crystal; symmetry; method; remark; mixing energy relative to Cu3TaS4 and Cu3TaSe4 in the P-43m structure [meV per atom]
Cu3TaSe3S; R3m; LDA; doubtful: it includes the strain energy of another functional's geometry; -4.211